First-principles data

- monoclinic Re2KO4F7 in P2/c: r2SCAN+rVV10 exfoliation energy (E_exf) 18.8 meV/Å^2, exfoliation energy 36 meV atom⁻¹, monolayer ionization energy 9.34 eV
- orthorhombic ThSrBr6 in Pmma: r2SCAN+rVV10 exfoliation energy (E_exf) 14.3 meV/Å^2, exfoliation energy 36 meV atom⁻¹, monolayer ionization energy 6.98 eV
- RhTe2 in P-3m1: r2SCAN+rVV10 exfoliation energy (E_exf) 44.4 meV/Å^2, exfoliation energy 197 meV atom⁻¹, monolayer DOS at EF 0.55 per eV per atom, Φ_monolayer 5.21 eV, overall nucleus-to-nucleus thickness of the 2D sheet 3.07 angstrom
- trigonal SrPb2B2O6 in P-3: r2SCAN+rVV10 exfoliation energy (E_exf) 13.7 meV/Å^2, exfoliation energy 28 meV atom⁻¹, exfoliation energy E_exf referenced to a more stable stacking sequence 14.3 meV/Å^2, monolayer ionization energy 5.30 eV